[r²SCAN+rVV10] Sc2TiO5 [Cmc2_1, #36], Sc-site Ca (site 1 of 2), 1 out of 12: substitution energy = 4.52 eV
[r2SCAN meta-GGA] KMo2O2Cl7 [C2/c, #15], Cl-site S (site 4 of 4), 1 out of 14: substitution energy = 1.44 eV